Formula, Symmetry, Method, Decomposition energy ΔE_d (compound minus competing phases) [meV atom⁻¹]
orthorhombic NiWSi, Cmcm, r²SCAN, -77